Computed values

| Crystal | Space group | System | Functional | Remark | Result |
|---|---|---|---|---|---|
| Br6CdCsSc(11-20) surface | P312 | film thickness 7.0 Å | hybrid DFT (HSE06) | - | calculated bandgap 4.58 eV |
| C7Nb3Ta2Ti2 | Cm | - | hybrid DFT (HSE06) | - | electronic density of states near the Fermi level (within about 0.4 eV) 0.271 states/eV per atom |
| Mo3NbW(1 1 0) surface | I4mm | film thickness 8.9 Å | hybrid DFT (HSE06) | - | electronic density of states near the Fermi level (within about 0.2 eV) 0.611 states/eV per atom |
| Fe2CoPdNi2 | C2/m | (100) surface, 11.3 Å film | DFT (r2SCAN) | - | magnetic moment 1.63 μ_B/atom |
| HgZn2S3 | R3 | neutral Zn vacancy (site 2 of 2), 24-atom cell, from the pure elements | DFT (r2SCAN) | - | energy of formation 4.16 eV |
| Ta2Nb2MoSe10 | Cm | Sb substituting for Se (site 8 of 10), 1 in 30 | r2SCAN+D3(BJ) | - | electronic density of states near the Fermi level (within about 0.4 eV) 0.566 states/eV per atom |
| Cl2Cu2O5Te2 | P-4 | point defect F_{Cl}, substitution level 1/8 | DFT (r2SCAN) | not the ground state | net spin magnetisation per cell 8 μ_B; maximum spin magnetic moment on a single atom 0.706 μ_B |
| CeCo2Ge2 | I4/mmm | - | DFT (PBEsol) | doubtful | magnetic moment 0.09 μ_B/atom |
| Ba3O8Sr3Zr | C2/m | - | DFT-LDA | doubtful: it includes the strain energy of another functional's geometry | enthalpy of mixing ΔH_mix from the Fm-3m end members Sr6ZrO8 and Ba6ZrO8 32.66 meV per atom |
| BaCaS4Sr2 | Cmmm | - | DFT (PBEsol) | - | bulk elastic modulus 53 GPa |
| Ca3Y3As2PS3 | Cm | - | DFT (PBEsol) | - | formation energy per atom -1.83 eV per atom |
| Cu2GeS2SeTeZn | P1 | - | PET-OMAD-S (machine-learned potential) | - | enthalpy of mixing ΔH_mix from the C2 end members Cu2ZnGeS2Te2 and Cu2ZnGeS2Se2 6.209 meV per atom |